Calculated properties

baddeleyite-type HfO₂, complex formed by a Ca-on-Hf substitution and a Ta-on-Hf substitution, charge -2, spin 1/2, about C1 symmetry, nucleus: O with 1 Ta at 2.04 Å and 2 Hf at 2.06 to 2.12 Å, 2.04 Å from the atom with the most spin | DD-PBE0 on HSE06 geometries (remark: the sign means little, as η is near 1) | quadrupole coupling eQVzz/h of ¹⁷O: -1.68 MHz
HfZrO₄ [Pc, no. 7], Sb-on-Hf substitution, polar orthorhombic phase, Hf and Zr in alternate (001) planes, charge 0, spin 1/2, about C1 symmetry, nucleus: O with 1 Hf at 2.06 Å, 1 Sb at 2.08 Å and 1 Zr at 2.19 Å, 2.08 Å from the atom with the most spin | r2SCAN on HSE06 geometries (remark: this charge is never the stable one) | quadrupole coupling eQVzz/h of ¹⁷O: -3.59 MHz | net spin on the atom (in its Voronoi cell): 0.066 electrons
α-Al₂O₃ [R-3c, no. 167], complex formed by a C-on-Al substitution and a Ca-on-Al substitution, charge -1, spin 1/2, about C1 symmetry, nucleus: O with 1 C at 1.43 Å and 3 Al at 1.91 to 2.11 Å, 1.43 Å from the atom with the most spin | r2SCAN on HSE06 geometries | quadrupole coupling eQVzz/h of ¹⁷O: -7.49 MHz | net spin on the atom (in its Voronoi cell): 0.051 electrons
monoclinic ZrO2 [P21/c], Ga on Zr's site next to Hf on Zr's site, charge 0, spin 1/2, about C1 symmetry, nucleus: O with 3 Zr at 2.05 to 2.21 Å, 2.72 Å from the atom with the most spin | hybrid DFT (HSE06) (remark: a lower, rearranged state exists; the sign means little, as η is near 1) | quadrupole coupling eQVzz/h of ¹⁷O: -1.20 MHz | field-gradient asymmetry η: 0.97
β-Ga₂O₃, Bi-on-Ga substitution, charge +1, spin 1/2, on the Ga site with 6 O at a mean 2.00 Å, about Cs symmetry, nucleus: O with 2 Ga at 1.86 to 1.97 Å and 1 Bi at 2.14 Å, 2.14 Å from the atom with the most spin, mean of 2 alike | r2SCAN on HSE06 geometries | quadrupole coupling eQVzz/h of ¹⁷O: 5.27 MHz | net spin on the atom (in its Voronoi cell): 0.150 electrons